Computed values

At the DFT (r2SCAN) level, LiErW2O8 [P2/c] shows a mean Bader charge (Li) of 0.92 e, a mean Bader charge (Er) of 2.30 e, a mean Bader charge (W) of 3.10 e and a mean Bader charge (O) of -1.18 e.
At the r2SCAN+rVV10 level, K3MgIn3Br8 [R-3m] shows a nearest neighbours (Mg–Br) of 2.72 Å, a nearest neighbours (K–Br) of 3.21 Å and a nearest neighbours (In–Br) of 3.27 Å.
At the r2SCAN+rVV10 level, Ba6SbS2Cl3 [C2/m] shows a width of hyperbolic range of 0.00 eV and a mean interband ε2 from 800 to 2500 nm of 0.87.
According to r2SCAN shifted to the HSE06 gap, SrMgHgF6 [P-31c] has a refractive index at 589 nm (across c) of 1.51 and a refractive index at 589 nm (along c) of 1.48.